First-principles data

When a neutral As vacancy (site 6 of 6) in InGaAs2 (P3m1) (36-atom cell) is calculated with DFT-PBEsol, the average outward relaxation of the first-neighbor shell around the defect is -0.338 Å and the greatest distance moved by any host atom is 1.070 Å.
When Vac_{Te} (q = 0) in B1 PbTe (supercell of 32 atoms) is calculated with DFT-PBEsol, the average outward relaxation of the first-neighbor shell around the defect is -0.122 Å and the greatest distance moved by any host atom is 0.449 Å.
We ran DFT-PBE on Vac_{Se} (q = 0) in cubic ordered CdSe0.75S0.25 (P-43m, cubic) (supercell of 32 atoms) and found that its average outward relaxation of the first-neighbor shell around the defect is -0.146 Å and its greatest distance moved by any host atom is 0.746 Å.
We ran DFT-PBEsol on a neutral Ge-on-Sn antisite (next to 3 Si and 1 Sn) in Sn3GeSi2 (P3m1) (24-atom cell) and found that its average outward relaxation of the first-neighbor shell around the defect is -0.119 Å and its greatest distance moved by any host atom is 0.144 Å.